We ran r²SCAN on an O atom (bonded to 1 In and 3 Zn; 3.56 Å from the defect) at interstitial H (charge -1; as a hydroxyl; nearest metals Ga at 2.4 Å, Zn at 2.5 Å, Ga at 2.5 Å, Zn at 2.7 Å and Zn at 2.8 Å) in InGaZnO$_4$ (amorphous, quench rate = 3 K/ps) (remark: such values missed their lab check; a learned potential made the glass; it may ionize in a larger cell; metals trap two of the electrons, and in HSE06 such forms are almost never as stable as charge +1; includes a lasting rearrangement of the glass) and found that its ¹⁷O QCC (C_Q) is 2.63 MHz and its η (EFG) is 0.62.